Simulation summary

r2SCAN+rVV10 predicts that amorphous Sn-Al-In-O (cation ratio Sn:Al:In = 49:40:11) (remark: a learned potential made the glass; this method failed its lab check; its conductivities tend to be low) has a Allen-Feldman thermal conductivity (600 K) of 1.02 W/(m K).
r2SCAN+rVV10 gives amorphous Si35.4Al2.3O38.7N23.7 (remark: a learned potential made the glass) a density of 2.596 g/cm³, a Young's modulus of 136.292 GPa, a mean coordination of the cations of 3.982, a mean bond length of 1.684 Å and a formation energy of -2.130 eV/atom.